Calculated properties

monoclinic hafnium titanium vanadium selenide (HfTiVSe₆) (space group Cm) / r2SCAN+D3(BJ) / shortest Hf nearest-neighbour distance 2.612 angstrom / maximum distance from Hf to its first-shell neighbors 2.661 angstrom
monoclinic HfBaSb₂O₈ (space group C2/m) / HSE06 / shortest Hf nearest-neighbour distance 2.021 angstrom / maximum distance from Hf to its first-shell neighbors 2.085 angstrom
monoclinic hafnium tin selenide (Hf₂SnSe₆) (space group C2/m) / r2SCAN+rVV10 / shortest Hf nearest-neighbour distance 2.636 angstrom / maximum distance from Hf to its first-shell neighbors 2.736 angstrom
monoclinic hafnium tantalum telluride (HfTa₂Te₆) (space group C2/m) / r2SCAN+D3(BJ) / shortest Hf nearest-neighbour distance 2.832 angstrom / maximum distance from Hf to its first-shell neighbors 2.862 angstrom
trigonal Hf₃VS₄Te₄ (space group P3m1), +2.4% shear deformation between [112̄0] and [0001] / r2SCAN+rVV10 / shortest Hf nearest-neighbour distance 2.521 angstrom / maximum distance from Hf to its first-shell neighbors 2.567 angstrom
monoclinic scandium hafnium nitride (Sc₅HfN₆) (space group C2/m) / r²SCAN / shortest Hf nearest-neighbour distance 2.219 angstrom / maximum distance from Hf to its first-shell neighbors 2.220 angstrom
HfMoSn2S8 (space group C2/m) / r²SCAN / shortest Hf nearest-neighbour distance 2.544 angstrom / maximum distance from Hf to its first-shell neighbors 2.549 angstrom